DFT results

According to DFT-PBEsol, the Fe-Ir compound FeIr2 in C2/m (remark: not the ground state) has a magnetic moment per atom of 0.6 μ_B/atom. According to r2SCAN+D3(BJ), Ba6Os2N6O in R-3 has a magnetic moment per atom of 0.1 μ_B/atom. At the DFT-HSE06 level, a sheet of CrGe2F6 in P-1 (2 layers) shows a magnetic moment per atom of 0.4 μ_B/atom. According to DFT-PBEsol, the (100) face of Ru-Co-Al compound Ru2CoAl3 in P4/nmm (4.1 Å film) has a magnetic moment per atom of 0.3 μ_B/atom. According to DFT (LDA), the Co-Cu-Ag-Al compound CoCuAgAl2 in Cmcm has a magnetic moment per atom of 0.3 μ_B/atom. According to DFT-r2SCAN, NpI3 in P63/m (remark: not the ground state) has a magnetic moment per atom of 1.0 μ_B/atom. At the DFT-HSE06 level, the (010) surface of TiVO4 in Pmc21 (8.7 Å film) shows a magnetic moment per atom of 0.2 μ_B/atom. According to r2SCAN+D3(BJ), BaMo2F8 in Immm (remark: not the ground state) has a magnetic moment per atom of 0.5 μ_B/atom.